Simulation summary

r2SCAN + T-matrix and Boltzmann transport predicts that a substitutional Ce impurity at the Al site (Ce_{Al}) in alpha-aluminum oxide (No. 167) (q = +1, defect density 1×10²⁰ cm⁻³, without phonon-carrier scattering) (remark: this method missed its lab check on dopants that give free carriers; the defect's scattering is probably a little low) has a mean phonon-defect scattering rate (2 THz) of 4.0 ns⁻¹, a mean phonon-defect scattering rate (3 THz) of 260 ns⁻¹, a mean phonon-defect scattering rate (4 THz) of 390 ns⁻¹, a mean phonon-defect scattering rate (6 THz) of 130 ns⁻¹, a mean phonon-defect scattering rate (8 THz) of 150 ns⁻¹ and a mean phonon-defect scattering rate (12 THz) of 190 ns⁻¹.

PBE0-D3(BJ)//ωB97X-D3(BJ) predicts that the gas-phase dissociation Ti(iPr)(OMe)3 → Ti(iPr)(OMe)2 + OCH3 (remark: not checked against measurements) has a bond dissociation energy at 0 K of 4.28 eV.

harmonic transition-state theory on rev-vdW-DF2 predicts that dissociation of adsorbed BHOC(CH3)(CHC(CH3)(O)) into adsorbed BOC(CH3)(CHC(CH3)(O)) and an adsorbed H atom on the (10-15) surface of Ru (remark: this method missed its lab check on barriers) has a log10 of the forward rate constant in s⁻¹ (200 °C) of 13.0, a log10 of the forward rate constant in s⁻¹ (300 °C) of 13.1, a log10 of the forward rate constant in s⁻¹ (400 °C) of 13.1 and a log10 of the backward rate constant in s⁻¹ (300 °C, per site at unit coverages) of 8.5.

optB86b-vdW on r2SCAN geometries predicts that a substitutional Ru impurity at the Hf site (Ru_{Hf}) in HfB2 (hafnium diboride) (No. 191) (remark: not checked against measurements; may not be converged with the cell's size) has a solution energy (against bulk Ru and bulk Hf) of 4.47 eV.